Computed values

| Formula | Symmetry | Case | Theory | Remark | Surface energy [J/m²] |
|---|---|---|---|---|---|
| ZrAuGa | P6̄m2, hexagonal | (0001) slab | DFT-r2SCAN | - | 1.7 |
| K₂TiHF₇ | P2₁/m, monoclinic | (0 0 1) slab | r2SCAN+U+rVV10 | - | 0.2 |
| Na₂NiO₂ | Cmc2₁, orthorhombic | (1 3 1) slab, no spin | r2SCAN+rVV10 | may be polar | 1.2 |
| Bi₂Sb₂Te₃ | R3̄m, rhombohedral | (0001) slab | r2SCAN+rVV10 | - | 0.2 |